- bixbyite In₂O₃, substitutional vanadium impurity at the indium site, charge 0, spin 1, on the In site with 6 O at a mean 2.19 Å, about C2 symmetry, nucleus: In with 6 O at 2.13 to 2.24 Å, 3.82 Å from the atom with the most spin, mean of 2 alike: DD-PBE0 on HSE06 geometries e²Qq/h of ¹¹⁵In 140 MHz, Voronoi spin population of the atom 0.001 electrons